{"compound": "hexagonal Ti₃Ir₃GeSi₂", "space_group": "P6̄, no. 174", "system": "-2% biaxial strain parallel to (0001)", "method": "rSCAN", "density of states within about 0.2 eV of the Fermi level [states/eV per atom]": 0.557}
{"compound": "Mn3GeO4", "space_group": "Cm", "method": "DFT (PBE)", "density of states within about 0.2 eV of the Fermi level [states/eV per atom]": 0.366, "spin polarisation near the Fermi level [%]": -3.33, "largest spin moment on one atom [μB]": 4.594}
{"compound": "monoclinic Ga₂Al₃N₂As₃", "space_group": "Cm, no. 8", "method": "BLYP", "density of states within about 0.2 eV of the Fermi level [states/eV per atom]": 0.033}
{"compound": "orthorhombic CdB₄Ge", "space_group": "Pmmm, no. 47", "system": "in the unit cell of CdB₄Si", "method": "r2SCAN+rVV10", "density of states within about 0.2 eV of the Fermi level [states/eV per atom]": 0.187}
{"compound": "rock-salt lanthanum monoselenide", "space_group": "Fm3̄m, no. 225", "method": "DFT (PBEsol)", "density of states within about 0.2 eV of the Fermi level [states/eV per atom]": 0.596, "mean Fermi velocity [10⁵ m/s]": 6.856, "shear modulus (Hill average) [GPa]": 34.52, "Young's modulus (Hill average) [GPa]": 90.24, "elastic constant C11 [GPa]": 195.6, "elastic constant C12 [GPa]": 19.12}
{"compound": "orthorhombic NbWGe₂Si₂", "space_group": "Amm2, no. 38", "method": "r2SCAN meta-GGA", "density of states within about 0.2 eV of the Fermi level [states/eV per atom]": 0.252}
{"compound": "orthorhombic TiVSi₂", "space_group": "Pmmm, no. 47", "system": "[100], [010] shear strain component = +3.6%", "method": "DFT-LDA", "density of states within about 0.2 eV of the Fermi level [states/eV per atom]": 0.678, "mean Fermi velocity [10⁵ m/s]": 3.883, "energy relative to the unstrained cell [meV/atom]": 10.05, "shear stress [GPa]": 6.877}
{"compound": "cubic Ti (titanium)", "space_group": "Im3̄m, no. 229", "method": "LAK", "density of states within about 0.2 eV of the Fermi level [states/eV per atom]": 2.358, "mean Fermi velocity [10⁵ m/s]": 2.829}
{"compound": "orthorhombic MgAg₂", "space_group": "Immm, no. 71", "system": "-0.75% axial strain in the [001] direction", "method": "DFT-LDA", "density of states within about 0.2 eV of the Fermi level [states/eV per atom]": 0.292, "mean Fermi velocity [10⁵ m/s]": 12.34, "energy relative to the unstrained cell [meV/atom]": 0.026, "uniaxial stress, positive in tension [GPa]": -0.493}
{"compound": "hexagonal FeNbS₂Se₂", "space_group": "P6̄m2, no. 187", "method": "optB86b-vdW", "density of states within about 0.2 eV of the Fermi level [states/eV per atom]": 0.695, "spin polarisation near the Fermi level [%]": -13.60, "largest spin moment on one atom [μB]": 1.561}
{"compound": "NbRu", "space_group": "P4/mmm", "system": "-1% uniaxial strain along [110]", "method": "DFT (PBEsol)", "density of states within about 0.2 eV of the Fermi level [states/eV per atom]": 1.147, "mean Fermi velocity [10⁵ m/s]": 4.712, "energy relative to the unstrained cell [meV/atom]": 0.918, "uniaxial stress, positive in tension [GPa]": -1.682}
{"compound": "Pb3Si5", "space_group": "Amm2", "system": "+1.2% shear strain between [001] and [010]", "method": "DFT (PBEsol)", "density of states within about 0.2 eV of the Fermi level [states/eV per atom]": 0.269, "energy relative to the unstrained cell [meV/atom]": 0.208, "shear stress [GPa]": 0.215}
{"compound": "Heusler ZnCo₂Ge", "method": "PW91", "density of states within about 0.2 eV of the Fermi level [states/eV per atom]": 0.642, "mean Fermi velocity [10⁵ m/s]": 2.869, "spin polarisation near the Fermi level [%]": 41.00, "largest spin moment on one atom [μB]": 0.222}
{"compound": "orthorhombic ordered Ta₀.₄Nb₀.₆C", "space_group": "Immm, no. 71", "system": "in the unit cell of Ta₂Nb₃N₅", "method": "PW91", "remark": "doubtful", "density of states within about 0.2 eV of the Fermi level [states/eV per atom]": 0.326}
{"compound": "Pd4SiGe3", "space_group": "Pm", "method": "rSCAN", "density of states within about 0.2 eV of the Fermi level [states/eV per atom]": 0.240}
{"compound": "CuBiO2", "space_group": "P4mm", "method": "r2SCAN meta-GGA", "density of states within about 0.2 eV of the Fermi level [states/eV per atom]": 0.175, "mean Fermi velocity [10⁵ m/s]": 5.291}
{"compound": "cubic K₂WAgBr₆", "space_group": "Fm3̄m, no. 225", "system": "pressurized to 1 GPa", "method": "DFT (PBE)", "density of states within about 0.2 eV of the Fermi level [states/eV per atom]": 1.154}
{"compound": "Pb", "space_group": "Im-3m", "method": "DFT (PBEsol)", "density of states within about 0.2 eV of the Fermi level [states/eV per atom]": 0.575, "mean Fermi velocity [10⁵ m/s]": 13.41}
{"compound": "orthorhombic nickel germanide", "space_group": "Pnma, no. 62", "method": "r2SCAN meta-GGA", "density of states within about 0.2 eV of the Fermi level [states/eV per atom]": 0.254}
{"compound": "tetragonal AgCu₂AuSn₂", "space_group": "I4mm, no. 107", "system": "pressurized to 4.5 GPa", "method": "DFT (PBE)", "density of states within about 0.2 eV of the Fermi level [states/eV per atom]": 0.295}
{"compound": "rhombohedral AuRuC₂O₆", "space_group": "R3̄, no. 148", "method": "DFT-LDA", "density of states within about 0.2 eV of the Fermi level [states/eV per atom]": 0.527, "spin polarisation near the Fermi level [%]": -61.42}
{"compound": "hexagonal PtZn", "space_group": "P6₃/mmc, no. 194", "method": "revPBE+SOC", "density of states within about 0.2 eV of the Fermi level [states/eV per atom]": 0.290}
{"compound": "trigonal ZrHf₂C₃", "space_group": "P3̄m1, no. 164", "system": "in the unit cell of ZrTa₂C₃", "method": "DFT (PBE)", "density of states within about 0.2 eV of the Fermi level [states/eV per atom]": 0.138}
{"compound": "monoclinic Pb₂RuSnO₆", "space_group": "C2/m, no. 12", "method": "DFT (PBE)", "density of states within about 0.2 eV of the Fermi level [states/eV per atom]": 0.444, "spin polarisation near the Fermi level [%]": -97.18, "largest spin moment on one atom [μB]": 1.169}